formula & space group & case & functional & remark & result & experiment \\
\hline
Ca$_2$HgSn & No. 139 & - & DFT (PBE) & - & lattice parameter a 5.461 Å; length of lattice vector c 7.642 Å; crystal density 5.821 g/cm³; mean NN distance 3.332 Å; mean Ca–neighbor distance (8 nearest neighbors) 3.332 Å & - \\
Co$_4$HfZrSi$_4$ & No. 65 & - & r2SCAN meta-GGA & doubtful: it includes the strain energy of another functional's geometry & enthalpy of formation -0.74 eV/atom & - \\
cubic barium fluoride (1 1 1) & - & 10.9 Å thin film & DFT (PBE) & - & E$_{vac}$ − E$_{CBM}$ 1.19 eV & - \\
vacancy-ordered double perovskite cesium hexabromostannate (1 1 1) & - & 6.2 Å thin film & r2SCAN meta-GGA & - & specific surface energy 0.08 J/m^2 & - \\
MoReS$_4$ & No. 8 & free-standing 2D crystal, 1-layer slab & DFT (PBE) & - & N(E) within ~0.2 eV of E$_F$ 0.503 states/eV per atom & - \\
BaPd$_2$As$_2$ & No. 10 & neutral Ba monovacancy ($\mathrm{V_{Ba}}$), supercell of 30 atoms & DFT (PBEsol) & - & average outward movement of the atoms coordinating the defect site -0.013 Å; maximum host-atom displacement Δr$_{max}$ 0.079 Å & - \\
MgCdZn$_2$O$_4$ & No. 6 & substitutional F on the O site ($\mathrm{F_{O}}$) (next to 1 Cd, 2 Mg and 1 Zn), F doping level: 12.5% & revPBE+D3 & - & computed largest eigenvalue gap in the neighborhood of the Fermi level 0.594 eV; computed energy gap between occupied and unoccupied states 0.000 eV & - \\
manganese phosphide (1 0 0) & No. 62 & 5.1 Å thin film & DFT (PBEsol) & - & N(E) within ~0.2 eV of E$_F$ 0.742 states/eV per atom; spin polarization around the Fermi energy -11.58 %; largest local spin magnetic moment μ$_{spin}$ 2.064 μ_B & - \\
NaTiO$_2$ & No. 160 & neutral O monovacancy ($\mathrm{V_{O}}$) (3-fold site), 28-atom cell, chemical potentials of the pure elements & r²SCAN+D3(BJ) & doubtful: it includes the strain energy of another functional's geometry & formation enthalpy 6.33 eV & - \\
tungsten dioxide & - & (110) surface slab, ~10 Å thick & DFT (PBEsol) & - & N(E) within ~0.2 eV of E$_F$ 0.353 states/eV per atom & - \\
wurtzite indium antimonide (10-10) & - & 15.9 Å thin film & DFT (PBEsol) & - & VBM depth below vacuum 4.51 eV & InSb (F-43m): ionisation energy 4.77 eV (photothreshold) \\
NiAs-type vanadium phosphide & - & - & DFT (PBEsol) & - & N(E) within ~0.2 eV of E$_F$ 0.608 states/eV per atom & - \\
MgCd$_2$Zn$_3$O$_6$ & No. 5 & - & r²SCAN+D3(BJ)-ATM & doubtful: it includes the strain energy of another functional's geometry & enthalpy of formation -1.65 eV/atom & - \\
In$_4$Al$_2$P$_3$As$_3$ & No. 8 & - & DFT (PBE) & - & mean Al–neighbor distance (4 nearest neighbors) 2.481 Å & - \\
bismuth tellurochloride & No. 186 & free-standing 2D crystal, 2 monolayers & PBE+D3(BJ) & doubtful & E$_{vac}$ − E$_{CBM}$ 3.93 eV & - \\
SnSi5C6 & P3m1 & P substituting for C (site 2 of 6), 1 in 24 & DFT (PBEsol) & - & computed largest eigenvalue gap in the neighborhood of the Fermi level 0.297 eV; computed energy gap between occupied and unoccupied states 0.000 eV & - \\
YAl$_3$F$_{12}$ & No. 229 & - & DFT (PBE) & - & volume 14.4 Å3/atom & - \\
gallium phosphide & - & (110) surface slab, ~12 Å thick & DFT (PBE) & - & VBM depth below vacuum 5.32 eV & - \\
TaNbAsP & No. 25 & substitutional Ti on the Nb site ($\mathrm{Ti_{Nb}}$) (next to 6 P), Ti doping level: 12.5% & DFT (PBEsol) & - & N(E) within ~0.4 eV of E$_F$ 0.268 states/eV per atom & - \\
SnSb2Te4 & R-3m & - & HSEsol & - & computed largest eigenvalue gap in the neighborhood of the Fermi level 0.419 eV; computed energy gap between occupied and unoccupied states 0.419 eV & - \\
WSeTe & P63mc & sheet, 3 layers & rev-vdW-DF2 & doubtful & E$_{vac}$ − E$_{CBM}$ 5.24 eV & - \\
MgCdZr$_2$Ni$_4$In$_2$ & No. 38 & - & r2SCAN meta-GGA & doubtful: the cell and its end members may not have kept one structure & ΔE$_{mix}$ vs. Cmmm MgZrNi$_2$In and Cmmm CdZrNi$_2$In -1.250 meV/atom & - \\
InGaSe$_2$ & No. 31 & free-standing 2D crystal, 2 monolayers & PBE+D3(BJ) & - & computed minimum direct band gap 1.237 eV & - \\
fcc Ca & Fm-3m & - & BLYP & - & N(E) within ~0.4 eV of E$_F$ 1.245 states/eV per atom & - \\